At the GGA-PBEsol level, the band of the skeletal bend at C bonded to O and Ru (mixed with the skeletal bend at Ru bonded to seven C and O; antisymmetric Ru-C stretch of C bonded to O and Ru; the 2nd highest in wavenumber of 3 such; one mode per cell) at the reacting site after the step O-H* + RuCpEt(CO)2 → O-Ru(C5H5)(CO)2* + C2H6 on hydroxylated α-cristobalite SiO₂(101) (single silanols, 4.9 OH/nm²) (slab model with a cell area of 1.6 nm²) (remark: not checked against measurements; the product may have lower forms) shows an infrared band strength per cell for out-of-plane polarisation of 0.2 km/mol.